Formula & Space group & System & Functional & Electron affinity [eV] \\
\hline
Cs$_{2}$GeBr$_{6}$(1 1 1) slab & #225 & 12.3 Å thick film & HSE & 4.49 \\